Computed values

Formula; Space group; Functional; Shear modulus [GPa]; Young's modulus [GPa]; lab value
ScHf2Ir2PtSnBiTe; Imm2; r²SCAN; 63; 164; -
HfZrC (hafnium zirconium carbide); C2/m; r²SCAN; 62; 162; -
Ca2VO4; Pbam; r2SCAN+U; 80; 203; -
MgZnTe2; I-42d; r²SCAN; 18; 48; -
Cs2Co3CuAs4 (cesium cobalt copper arsenide); C222; r²SCAN; 28; 67; -
Mg3ZnSb8 (magnesium zinc antimonide); C222; r2SCAN+rVV10; 15; 39; -
PbTe2; I4/mcm; r2SCAN+rVV10; 18; 46; -
RbBaSb; P63/mmc; r2SCAN+rVV10; 16; 40; -
rock-salt chromium(III) nitride; -; r²SCAN; 193; 467; Young's modulus 400 GPa (B1-NaCl)
CaDy3WMn3B16; Pm; r²SCAN; 194; 441; -
ThCr2Si2-type TlCo2S2; I4/mmm; r²SCAN; 26; 67; -
zinc thioindate; R3m; r2SCAN+rVV10; 21; 55; -